formula, space group, case, functional, remark, mean atomic volume [Å3/atom]
Sn2AgNi3Sb, Cm, biaxially strained by +1.5% in the (100) plane, MACE-MPA-0 (machine-learned potential), -, 18
MgNi2Ga, Fm-3m, -, SOGGA, -, 12
CaOF, C2/m, biaxially strained by +1.2% in the (001) plane, r²SCAN+rVV10, -, 13
GaCoRuV, F-43m, -, r2SCAN, -, 13
Cu3RuNb2, P6_3/mmc, -, PBEsol, -, 14
CsTlTaCl6, P3m1, -3% biaxial strain in the (0001) plane, MACE-MPA-0 (machine-learned potential), doubtful: it relaxed to a cell whose proportions differ from the given one's by over 8%, 32
Lu4NO3, Pm-3m, -, PBEsol, -, 13
Zn5CdMgO7, R3m, at 10 GPa, PBEsol, -, 12